Calculated properties

With PET-MAD-S 1.6 (machine-learned potential), we obtain for Mg3AuAg2 (P4/mmm) a modulus of rigidity (Hill average) of 29.84 GPa, a Hill-averaged Young's modulus of 78.48 GPa, an elastic stiffness coefficient c11 of 85.99 GPa, an elastic stiffness coefficient c12 of 63.75 GPa, an elastic stiffness coefficient c13 of 62.18 GPa and an elastic stiffness coefficient c33 of 88.15 GPa.
Calculations on SnGe2SiO8 (C2/m) with PET-OMAD-S (machine-learned potential) yield a modulus of rigidity (Hill average) of 127.1 GPa, a Hill-averaged Young's modulus of 320.7 GPa, a Poisson's ratio ν_H in the Hill approximation of 0.262, a v_L (polycrystal) of 8.077 km s⁻¹, a transverse wave speed c_T in a polycrystalline solid of 4.588 km s⁻¹ and an elastic Debye temperature θ_D of 713.8 K.
Calculations on CaMnSiCO6 (R3) with DFT-PBEsol yield a modulus of rigidity (Hill average) of 29.09 GPa, a Hill-averaged Young's modulus of 78.50 GPa, a maximum zone-centre vibrational frequency of the computational cell of 1354 cm-1, a largest local magnetic moment (spin contribution) of 4.276 μ_B, a mixing enthalpy with respect to R-3 CaMnC2O6 and R-3 CaMnSi2O6 of 30.78 meV atom⁻¹ and a Poisson's ratio ν_H in the Hill approximation of 0.349.
With PET-OMAD-S (machine-learned potential), we obtain for TaNb3BiN3 (Cm) a modulus of rigidity (Hill average) of 78.20 GPa, a Hill-averaged Young's modulus of 198.1 GPa, a Poisson's ratio ν_H in the Hill approximation of 0.267, a v_L (polycrystal) of 4.930 km s⁻¹, a transverse wave speed c_T in a polycrystalline solid of 2.782 km s⁻¹ and an elastic Debye temperature θ_D of 377.0 K.
Calculations on In4AlN4Sb (R3m) with PET-OMat-S (machine-learned potential) yield a modulus of rigidity (Hill average) of 31.99 GPa, a Hill-averaged Young's modulus of 85.42 GPa, an elastic stiffness coefficient c11 of 133.2 GPa, an elastic stiffness coefficient c12 of 61.86 GPa, an elastic stiffness coefficient c13 of 60.53 GPa and an elastic stiffness coefficient c33 of 145.6 GPa.
With PET-OMAD-S (machine-learned potential), we obtain for Heusler TaNi2Ga a modulus of rigidity (Hill average) of 32.59 GPa, a Hill-averaged Young's modulus of 92.66 GPa, an elastic stiffness coefficient c11 of 209.3 GPa, an elastic stiffness coefficient c12 of 191.7 GPa, an elastic stiffness coefficient c44 of 71.84 GPa and a Poisson's ratio ν_H in the Hill approximation of 0.422.
Calculations on CuScAl4O8 (R3m) with DFT-PBEsol yield a modulus of rigidity (Hill average) of 82.76 GPa, a Hill-averaged Young's modulus of 216.4 GPa, an elastic stiffness coefficient c11 of 306.8 GPa, an elastic stiffness coefficient c12 of 117.0 GPa and an elastic stiffness coefficient c13 of 117.3 GPa.
With PET-MAD-S 1.6 (machine-learned potential), we obtain for MoCuAl4 (I4/mmm) a modulus of rigidity (Hill average) of 53.39 GPa, a Hill-averaged Young's modulus of 134.5 GPa, an elastic stiffness coefficient c11 of 121.0 GPa, an elastic stiffness coefficient c12 of 79.63 GPa, an elastic stiffness coefficient c13 of 50.16 GPa and an elastic stiffness coefficient c33 of 258.9 GPa.